Calculated properties

Nb2CN in Imma
functional: DFT-r2SCAN
volume: 11.0 Å³ per atom